DFT results

[hybrid DFT (HSE06)] monoclinic HfO₂ (P2₁/c), complex of a tungsten dopant on a hafnium site and a carbon dopant on an oxygen site (remark: some electrons of C_O–W_Hf(-4) may be the host's own; C_O–W_Hf can rearrange into a lower defect; shallow levels aren't counted): lowest stable q = -4 e